First-principles data

Crystal  Symmetry  System  Theory  Result
In₃GaSe₃S  -  2D form, +2.4% equibiaxial in-plane strain  r²SCAN  hole mass (harmonic mean over directions) 2.552 m_e
Si2GeO6  C2  -0.5% uniaxial strain along [010]  HSE06@PBE  calculated smallest direct gap 6.774 eV